| compound | space group | case | method | remark | result |
|---|---|---|---|---|---|
| ordered PtS1.5Te0.5 | No. 156 | -1.5% isotropic strain within the (0001) plane | HSE06+D3(BJ) | doubtful: it relaxed to a cell whose proportions differ from the given one's by over 8% | DOS near EF (about ±0.2 eV) 0.058 states/eV per atom; strain-induced change in total energy 5.592 meV/atom; half-trace of the in-plane stress tensor (compression negative) -3.221 GPa |
| BaAg2SiSe4 | No. 121 | +1.5% isotropic strain within the (001) plane | MS-B86bl | - | volume per atom 27.2 Å³/atom |